{"compound": "YOs2GeAs", "space_group": "No. 107", "method": "HSE06", "single-crystal elastic constant C33 [GPa]": 281.6, "single-crystal elastic constant C44 [GPa]": 78.90, "ν (Hill average)": 0.273, "longitudinal acoustic velocity (polycrystalline average) [km/s]": 5.045, "speed of sound (shear waves, polycrystal) [km/s]": 2.821, "θ_D^el [K]": 360.0}
{"compound": "Li6H5F", "space_group": "No. 12", "method": "PBEsol", "average distance between F and its 6 nearest neighbours [Å]": 1.984, "average distance between H and its 6 nearest neighbours [Å]": 1.998}